r2SCAN on r2SCAN+rVV10 geometries run on Si32P4O74 supercell representing PSG with Si/P = 8, one CO molecule, lowest-energy site in one cell, centered 3.05 Å from the nearest atom of the pristine glass, shortest O–O contact 3.08 Å (remark: not checked against measurements; the glass is a bond-switching model) finished: solution energy E_sol (gas-phase reference, negative = bound) = -0.06 eV
optB86b-vdW on r2SCAN geometries run on columbium carbide (NbC) [Fm-3m, #225], Ru interstitial (remark: not checked against measurements) finished: E_sol(Ru) vs. bulk Ru = 7.84 eV
r2SCAN on r2SCAN+rVV10 geometries run on SiO2 glass, one NH3 molecule, energetically preferred site in one glass model, centered 2.22 Å from the nearest atom of the unperturbed network, closest approach N–Si at 2.02 Å (remark: not checked against measurements; a learned potential made the glass) finished: solution energy E_sol (gas-phase reference, negative = bound) = -0.41 eV
optB86b-vdW on r2SCAN geometries run on tungsten monocarbide (WC) [P-6m2, #187], Mg-on-W substitution, rich conditions defined by equilibrium with the elemental solids or by vacancy formation energies falling to zero, other intermetallic or compound phases disregarded (remark: not checked against measurements; may not be converged with the cell's size) finished: E_sol(Mg), W-rich, μ_Mg = E_bulk(Mg) = 4.00 eV, E_sol(Mg), C-rich, μ_Mg = E_bulk(Mg) = 3.51 eV
r2SCAN+rVV10 on r2SCAN geometries run on single La interstitial in amorphous sp² BN, q = +3, E_F = E_g/2 above the VBM, average of the lowest-energy sites of all cells (remark: not checked against measurements; the glass is a bond-switching model; the glass settled further in some cells) finished: insertion energy relative to bulk La = -1.37 eV, solution energy relative to an isolated La atom = -5.59 eV
r2SCAN+rVV10 on r2SCAN geometries run on cobalt interstitial in amorphous SiO2, q = +2, E_F = E_g/2 above the VBM, average of the lowest-energy sites of all cells (remark: not checked against measurements; a learned potential made the glass) finished: insertion energy relative to bulk Co = 3.73 eV, solution energy relative to an isolated Co atom = -1.16 eV
optB86b-vdW on r2SCAN geometries run on Nb4N3 [I4/mmm, #139], Cu-on-Nb substitution, most stable of the symmetry-inequivalent sites, chemical-potential limits from the pure elements or the onset of spontaneous vacancies, other compounds neglected (remark: not checked against measurements) finished: E_sol(Cu), Nb-rich, μ_Cu = E_bulk(Cu) = 2.49 eV, E_sol(Cu), N-rich, μ_Cu = E_bulk(Cu) = 0.48 eV
PBEsol on rescaled r2SCAN geometries run on titanium (Ti) [P63/mmc, #194], F interstitial, F absorbed from F2 gas into its preferred site, coordinated to 6 Ti (remark: not checked against measurements) finished: E_sol (no ZPE) = -3.55 eV, solution energy E_sol with r²SCAN ZPE = -3.52 eV
rev-vdW-DF2 on r2SCAN+rVV10 geometries run on fluorosilicate glass (SiOF) with 7% F (modelled as Si36F8O68), one NH3 molecule, at one cell's lowest site, centred 2.38 Å from the nearest atom of the undisturbed glass, closest contact N to Si 2.05 Å (remark: not checked against measurements; the glass is a bond-switching model) finished: solution energy E_sol (gas-phase reference, negative = bound) = -0.63 eV
RPBE on rescaled r2SCAN geometries run on elemental ruthenium (Ru) [P63/mmc, #194], B interstitial, minimum-energy position, 6 Ru around B, α-B (rhombohedral) as the B source (remark: the same calculation in r2SCAN missed its lab check on heats of solution) finished: E_sol (no ZPE) = 0.82 eV
rev-vdW-DF2 on r2SCAN+rVV10 geometries run on amorphous SiBCN with 8 at.% H (Si28B24N54C8H10 model), one CO molecule, energetically preferred site in one glass model, centered 3.12 Å from the nearest atom of the unperturbed network, closest approach C–H at 2.69 Å (remark: not checked against measurements; the glass is a bond-switching model; for the intact gas, which may also react with the glass) finished: solution energy E_sol (gas-phase reference, negative = bound) = -0.40 eV
r2SCAN on r2SCAN+rVV10 geometries run on Al2SiO5 glass, one N2 molecule, energetically preferred site in one glass model, centered 2.71 Å from the nearest atom of the unperturbed network, closest approach N–Al at 2.34 Å (remark: not checked against measurements; a learned potential made the glass) finished: solution energy E_sol (gas-phase reference, negative = bound) = -0.09 eV
r2SCAN+rVV10 run on hydrogenated amorphous silicon carbonitride (SiCN:H) with 39% H (modelled as Si36N22C28H54), one N2 molecule, at one cell's lowest site, centred 2.75 Å from the nearest atom of the undisturbed glass, closest contact N to H 2.67 Å (remark: not checked against measurements; the glass is a bond-switching model) finished: solution energy E_sol (gas-phase reference, negative = bound) = -0.25 eV, zero-point correction to the dissolution energy = 0.02 eV
DFT (r2SCAN) run on extra copper atom in amorphous SiO2 with an OH content of one group per six Si atoms, q = -1, E_F = E_g/2 above the VBM, average of the lowest-energy sites of all cells (remark: not checked against measurements; the glass is a bond-switching model) finished: insertion energy relative to bulk Cu = 3.22 eV, solution energy relative to an isolated Cu atom = -0.67 eV
DD-PBE0 on r2SCAN geometries run on copper interstitial in amorphous La2O3, q = +2, E_F = E_g/2 above the VBM, average of the lowest-energy sites of all cells (remark: not checked against measurements; a learned potential made the glass; the glass settled further in some cells) finished: solution energy relative to an isolated Cu atom = -1.94 eV
PBEsol on r2SCAN geometries run on borosilicate glass with four B for every 15 Si, containing one interstitial Ga atom, q = +3, E_F = E_g/2 above the VBM, average of the lowest-energy sites of all cells (remark: not checked against measurements; the glass is a bond-switching model) finished: insertion energy relative to bulk Ga = 7.38 eV, solution energy relative to an isolated Ga atom = 4.32 eV
optB86b-vdW on r2SCAN geometries run on NiAl [Pm-3m], Mo on Ni's site, rich limits set by the pure elements or spontaneous vacancies, ignoring other compounds (remark: not checked against measurements) finished: E_sol(Mo), Ni-rich, μ_Mo = E_bulk(Mo) = 1.90 eV, E_sol(Mo), Al-rich, μ_Mo = E_bulk(Mo) = 0.84 eV
r2SCAN+rVV10 on rescaled r2SCAN geometries run on niobium trialuminide (NbAl3) [I4/mmm, #139], O interstitial, O incorporated from H2O with loss of H2, at its preferred site coordinated to 5 Al and 1 Nb (remark: not checked against measurements) finished: E_sol (no ZPE) = 0.81 eV, solution energy E_sol with r²SCAN ZPE = 0.57 eV
r2SCAN+rVV10 on rescaled r2SCAN geometries run on ruthenium monoaluminide (RuAl) [Pm-3m, #221], O bound to the Al vacancy, 2 Al and 2 Ru around O, one Ru hop giving V_Ru + Ru_Al, vacancy E_f included, O uptake from H2O with H2 evolution, removed Al relative to its elemental phase (remark: not checked against measurements) finished: E_sol (no ZPE) = 4.53 eV, solution energy E_sol with r²SCAN ZPE = 4.29 eV
optB86b-vdW on r2SCAN geometries run on titanium disilicide (TiSi2) [Fddd, #70], Hf-on-Si substitution (remark: not checked against measurements) finished: dissolution energy of Hf with elemental bulk Hf and Si as reference states = 1.29 eV
PBEsol on r2SCAN geometries run on Nb2N [P-31m], Ni on Nb's site (remark: not checked against measurements) finished: dissolution energy of Ni with elemental bulk Ni and Nb as reference states = 2.40 eV
optB86b-vdW on r2SCAN geometries run on TiAlN2 [I41/amd, #141], Au interstitial, alloy with ordered site occupancies (remark: not checked against measurements) finished: E_sol(Au) vs. bulk Au = 11.61 eV
DFT (r2SCAN) run on single La impurity in carbon-doped silicon oxide (SiCOH) with 25% CH2 bridging, q = 0, average of the lowest-energy sites of the cells (remark: not checked against measurements; the glass is a bond-switching model) finished: insertion energy relative to bulk La = 1.10 eV, solution energy relative to an isolated La atom = -2.83 eV
DD-PBE0 on r2SCAN geometries run on an extra Ru atom in hydrogenated amorphous carbon (a-C:H) with 36% H, charge -1, Fermi level at mid-gap, mean over cells' lowest sites (remark: not checked against measurements; the glass is a bond-switching model; the glass settled further in some cells) finished: solution energy relative to an isolated Ru atom = -1.98 eV
HSE06 on r2SCAN geometries run on extra Ge atom in amorphous fluorosilicate glass (SiOF) with 7% F, q = +2, E_F = E_g/2 above the VBM, average of the lowest-energy sites of all cells (remark: not checked against measurements; the glass is a bond-switching model) finished: solution energy relative to an isolated Ge atom = -0.04 eV
optB86b-vdW on r2SCAN geometries run on tungsten mononitride (WN) [Pm-3m, #221], Mn-on-N substitution (remark: not checked against measurements) finished: dissolution energy of Mn with bulk Mn and N2 as reference states = 1.77 eV
optB86b-vdW on r2SCAN geometries run on nickel monosilicide (NiSi) [Pnma, #62], Mn-on-Ni substitution (remark: not checked against measurements) finished: dissolution energy of Mn with elemental bulk Mn and Ni as reference states = 0.41 eV
DFT (r2SCAN) run on one Co interstitial in porous carbon-doped oxide (SiCOH) with a methyl-to-Si ratio of 2/3, q = 0, average of the lowest-energy sites of the cells (remark: not checked against measurements; the glass is a bond-switching model) finished: insertion energy relative to bulk Co = 3.37 eV, solution energy relative to an isolated Co atom = -1.26 eV
r2SCAN+rVV10 run on Al2O3 glass, one N2 molecule, energetically preferred site in one glass model, centered 2.35 Å from the nearest atom of the unperturbed network, closest approach N–Al at 2.20 Å (remark: not checked against measurements; a learned potential made the glass; for the intact gas, which may also react with the glass) finished: solution energy E_sol (gas-phase reference, negative = bound) = 1.38 eV, zero-point correction to the dissolution energy = 0.08 eV
HSE06 on r2SCAN geometries run on aluminum interstitial in amorphous Y2Si2O7, q = +1, E_F = E_g/2 above the VBM, average of the lowest-energy sites of all cells (remark: not checked against measurements; a learned potential made the glass) finished: solution energy relative to an isolated Al atom = -4.71 eV
PBEsol on rescaled r2SCAN geometries run on OsAl [Pm-3m, #221], B interstitial, B in its ground-state site, adjacent to 2 Al and 4 Os, alpha-rhombohedral boron as the reference state (remark: not checked against measurements) finished: E_sol (no ZPE) = 1.06 eV
r2SCAN on r2SCAN+rVV10 geometries run on amorphous SiCN:H dielectric whose H atomic fraction is 21% (represented by Si46N32C26H28), one Kr atom, energetically preferred site in one glass model, centered 1.69 Å from the nearest atom of the unperturbed network, closest approach Kr–H at 2.55 Å (remark: not checked against measurements; the glass is a bond-switching model; bonds of the glass change; counted from a lower form of the glass) finished: solution energy E_sol (gas-phase reference, negative = bound) = 0.04 eV